DFT results

compound & space group & case & functional & remark & surface energy per unit area [J/m2] \\
\hline
Al1 O6 Sc1 Y2 & P2$_1$/c & (010) surface, 8.3 Å thick layer & MACE-MPA-0 (machine-learned potential) & - & 1.2 \\
Cu7 Pd3 & C2/m & (100) surface, 6.4 Å thick layer & DFT-r2SCAN & - & 1.8 \\
Co2 Rh7 & P$\bar{3}$1m & (10$\bar{1}$0) surface, 7.9 Å thick layer & optB86b-vdW & not the ground state; doubtful: it includes the strain energy of another functional's geometry & 2.7 \\
MgZn5O6 & C2/m & (100) surface, 19.1 Å film & DFT-r2SCAN & - & 0.9 \\
Ba2PbF6 & Immm & (001) surface, 19.2 Å film & DFT-r2SCAN & - & 0.5 \\
Ba1 O6 Ru1 V1 & P312 & (11$\bar{2}$0) surface, 5.1 Å thick layer & DFT-PBEsol & not the ground state & 0.2 \\
In5 Sr1 Y4 & P4/mmm & (110) surface, 10.6 Å thick layer & WC & doubtful: it includes the strain energy of another functional's geometry & 1.0 \\
Ag2 Cu5 & R$\bar{3}$m & (0001) surface, 14.8 Å thick layer & vdW-DF2 & doubtful: it includes the strain energy of another functional's geometry & 0.4 \\
Ba3 In4 Sr2 & P$\bar{3}$m1 & (10$\bar{1}$1) surface, 4.6 Å thick layer & DFT-r2SCAN & - & 0.5 \\
Mo5 V1 & Cmmm & (100) surface, 4.4 Å thick layer & DFT-PBEsol & - & 3.1 \\
YAgSn & P63mc & (10-10) surface, 8.1 Å film & DFT-HSE06 & doubtful: it includes the strain energy of another functional's geometry & 1.3 \\
C2 Ta1 Zr1 & Pmmn & (010) surface, 9.1 Å thick layer & optB88-vdW & doubtful: it includes the strain energy of another functional's geometry & 1.7 \\
Dy1 S1 & Fm$\bar{3}$m & (110) surface, 3.9 Å thick layer & BEEF-vdW & not the ground state; doubtful: it includes the strain energy of another functional's geometry & 0.9 \\
Mo2 Ta1 W1 & Immm & (010) surface, 4.5 Å thick layer & EAM (force field) & - & 2.3 \\
Ge4 Ni1 Pd2 & R$\bar{3}$m & (10$\bar{1}$1) surface, 9.9 Å thick layer & DFT-PBEsol & - & 0.9 \\
As1 Ga2 P1 & R$\bar{3}$m & (0001) surface, 13.0 Å thick layer & PET-OMAD-S (machine-learned potential) & - & 1.1 \\